First-principles data

Within DFT (r2SCAN), tetragonal MgTi2In3 (P4/mmm) is found to have a titanium 3d density of states at the Fermi energy per eV per titanium atom of 1.01, an indium 5s density of states at the Fermi energy per eV per indium atom of 0.037 and an indium 5p density of states at the Fermi energy per eV per indium atom of 0.21.